Computed values

Task: estimate the r2SCAN+SOC result for AgAuSn<sub>8</sub> [C222].
Answer: density of states within about 0.4 eV of the Fermi level 0.421 states/eV per atom

Task: estimate the rVV10 result for tin ditelluride (SnTe<sub>2</sub>) [P-3m1].
Answer: density of states within about 0.4 eV of the Fermi level 0.640 states/eV per atom and highest zone-centre vibration of the computed cell 128.3 cm⁻¹

Task: estimate the r2SCAN result for Ti<sub>2</sub>MoZr<sub>6</sub>N<sub>3</sub> [C2/m] (-3% uniaxial strain along [010]).
Answer: density of states within about 0.4 eV of the Fermi level 0.667 states/eV per atom, energy relative to the unstrained cell 6.674 meV/atom and uniaxial stress, positive in tension -4.173 GPa

Task: estimate the HSEsol result for Sr<sub>4</sub>CoAu [P4/mmm].
Answer: density of states within about 0.4 eV of the Fermi level 0.800 states/eV per atom and largest spin moment on one atom 2.060 μB